DFT results

gaseous LaCp2(SH)⁺, doublet, cation of: bis(cyclopentadienyl)(sulfanyl)lanthanum by ωB97X-D3(BJ) => length of the shortest bond between central La and ligand C 2.699 Å, maximum centre-to-ligand La–C distance 2.836 Å, La-S internuclear distance 2.798 Å, angle at La between the Cp ring centers 128 degrees, smallest Cp–La–S bond angle 84 degrees, maximum Cp–La–S angle 102 degrees